First-principles data

Crystal, System, Functional, Remark, Result
"hydroxylated α-cristobalite SiO2(101) (single silanols, 4.9 OH/nm²)", "band of the antisymmetric Mo-Cl stretch of Cl bonded to Mo (the lower in wavenumber of 2 such; one mode per cell) at the reacting site before the step O-MoCl4* + H2O + H2O → O-MoCl3(OH)* + HCl + H2O (earlier: MoCl5 binds at O-H and loses Cl as HCl), lateral cell size 1.6 nm²", r2SCAN+rVV10, -, mean length of the stretching bonds 2.293 Å; Cartesian force constant between the bond's two atoms (along the bond) 11.0 eV/Å²
Si(001)-(2×1):Cl surface, "band of the antisymmetric Ge-H stretch of GeH3 bonded to Ge (2 modes per cell) at the reacting site after the step GeH4(g) + Cl* → GeH3* + HCl(g) (at a surface Ge atom next to Si), lateral cell size 2.4 nm²", PBEsol, the product may have lower forms, mean length of the stretching bonds 1.530 Å
H–Ge(100)(2×1) with one Ge–H bond per dimer atom, "band of the antisymmetric C-H stretch of CH3 bonded to N (the lower in wavenumber of 2 such; 9 modes per cell) at the reacting site after the step Ge-H* + Hf(NMe2)4 → Ge-Hf(NMe2)3* + HNMe2, lateral cell size 1.3 nm²", r2SCAN+rVV10, the product may have lower forms, mean length of the stretching bonds 1.101 Å; Cartesian force constant between the bond's two atoms (along the bond) 27.6 eV/Å²
β-Si3N4(0001) with 6.0 NH2 and 6.0 NH per nm², "band of the symmetric C-H stretch of CH3 bonded to Si (2 modes per cell) at the reacting site after the step N-H* + SiMe3(NMe2) → N-SiMe2(NMe2)* + CH4, 1.5 nm² cell", r2SCAN+rVV10, the product may have lower forms, mean length of the stretching bonds 1.095 Å; Cartesian force constant between the bond's two atoms (along the bond) 29.8 eV/Å²
"hydroxylated α-Al2O3(0001), with 15.3 bridging OH per nm²", "band of the O-H stretch of weakly hydrogen-bonded OH bonded to two Al (3 modes per cell) at the reacting site after the step O-H* + MoCl5 → O-MoCl4* + HCl, 1.4 nm² cell", r2SCAN+rVV10, the product may have lower forms, mean length of the stretching bonds 0.964 Å; Cartesian force constant between the bond's two atoms (along the bond) 47.6 eV/Å²; hydrogen-bond length from H to Cl 2.37 Å
clean Ru(0001), "band of the antisymmetric Ru-N stretch of NH bonded to N and two Ru (mixed with the skeletal bend at NH bonded to N and two Ru; one mode per cell) at the reacting site after the step N2H4 → NHNH2* + H* (N2H4 dissociates at a bond to H), lateral cell size 1.0 nm²", r2SCAN+rVV10, the product may have lower forms, mean length of the stretching bonds 2.115 Å; Cartesian force constant between the bond's two atoms (along the bond) 6.2 eV/Å²; share of the named motion in the band 66 %
hydroxylated (-111)-oriented monoclinic HfO2 surface with 2.3 × 10¹⁴ terminal and 2.3 × 10¹⁴ bridging OH per cm², "band of the Hf-Cl stretch of Cl bonded to Hf (mixed with the skeletal bend at Hf bonded to three Cl and three O; skeletal bend at Hf bonded to Cl and six O; one mode per cell) at the reacting site before the step O-H* + O-HfCl3* → (O)2HfCl2* + HCl (earlier: HfCl4 binds at O-H and loses Cl as HCl), lateral cell size 1.3 nm²", rev-vdW-DF2, -, mean length of the stretching bonds 2.356 Å
bare AlN(10-10), "band of the Mo-O stretch of O bonded to Mo (one mode per cell) at the reacting site after the step MoO2Cl2 → MoO2Cl* + Cl*, lateral cell size 0.9 nm²", rev-vdW-DF2, the product may have lower forms, mean length of the stretching bonds 1.687 Å
hydroxylated (010) surface of β-Ga2O3 with terminal and bridging OH densities of 5.8 and 5.8 nm⁻² respectively, "band of the O-H stretch of hydrogen-bonded OH bonded to two Ga (the highest in wavenumber of 4 such; 2 modes per cell), lateral cell size 1.4 nm²", r2SCAN+rVV10, -, mean length of the stretching bonds 0.976 Å; hydrogen-bond length from H to O 1.89 Å
hydrogen-covered (0001) face of 4H-SiC with bilayer-height steps, "band of the Si-H stretch of SiH bonded to three C (one mode per cell) at the reacting site before the step H* + H* → H2(g) (at an atom of a step's edge and the lower terrace's nearest (C-H and Si-H); with very narrow terraces), lateral cell size 2.6 nm²", r2SCAN+rVV10, -, mean length of the stretching bonds 1.492 Å; Cartesian force constant between the bond's two atoms (along the bond) 15.4 eV/Å²